1. SrYPt2P2 (space group No. 164): DFT-r2SCAN density of states within about 0.2 eV of the Fermi energy 0.189 states/eV per atom
2. Ta2MoGa2 (space group No. 127): PBEsol+DMFT largest lasting magnetic moment of any d shell in the paramagnetic regime 0.057 μB, largest instantaneous d-shell magnetic moment 1.739 μB, quasiparticle mass enhancement 1.049
3. YNb2Ru3 (space group P4/mmm), (110) surface, 8.9 Å film: DFT-r2SCAN specific surface energy 1.95 J/m²
4. CaNiGa2 (space group Cmcm): DFT-PBEsol ΔE_f -0.53 eV per atom